Simulation summary

DFT-PBEsol gives NaCl-type stannous sulfide (+2% isotropic strain within the (001) plane) a lowest ω_opt(Γ) (< 0 if imaginary) of -38.46 cm⁻¹.
PET-OMat-S+D3(BJ) (machine-learned potential) gives vacancy-ordered double perovskite cesium titanium(IV) chloride (P = 3 GPa) a lowest ω_opt(Γ) (< 0 if imaginary) of 64.53 cm⁻¹.
DFT-PBEsol predicts that low cristobalite (silicon(IV) oxide) has a lowest ω_opt(Γ) (< 0 if imaginary) of 45.58 cm⁻¹.
When Rb2SiF6 (Fm-3m) is measured, the refractive index is 1.3534 (at 589 nm). DFT-PBE predicts that cubic rubidium silicofluoride has a lowest ω_opt(Γ) (< 0 if imaginary) of 52.89 cm⁻¹, an average high-frequency dielectric constant of 1.878, a directionally averaged long-wavelength refractive index of 1.370 and a Δn (n_e − n_o) of 0.000.